First-principles data

gaseous BCl2(SMe2), name: dichloro(dimethyl sulfide)boron
functional: ωB97M-V//ωB97X-D3(BJ)
remark: not checked against measurements
adiabatic ionization energy: 5.47 eV

gaseous PtO2, name: platinum dioxide
functional: B2GP-PLYP-D3(BJ)//ωB97X-D3(BJ)
remark: this method's mean absolute error is over its lab check's limit; the double hybrid and the other functionals disagree
adiabatic ionization energy: 13.03 eV

gaseous VCl2(NCO), name: dichloro(isocyanato)vanadium
functional: ωB97M-V//ωB97X-D3(BJ)
remark: not checked against measurements
adiabatic ionization energy: 9.20 eV

gaseous C6H2F3 (SMILES Fc1[c]c(F)cc(F)c1)
functional: ωB97M-V//ωB97X-D3(BJ)
remark: not checked against measurements
adiabatic ionization energy: 9.43 eV

gaseous MeSH, name: methanethiol
functional: r2SCAN-D4//ωB97X-D3(BJ)
adiabatic ionization energy: 9.18 eV

gaseous BH2, name: boron dihydride
functional: r2SCAN-D4//ωB97X-D3(BJ)
adiabatic ionization energy: 8.55 eV